* Hf$_5$In (P4/mmm), constrained to the Nb$_5$In lattice: N12 DOS within ~0.2 eV of E$_F$ 1.252 states/eV per atom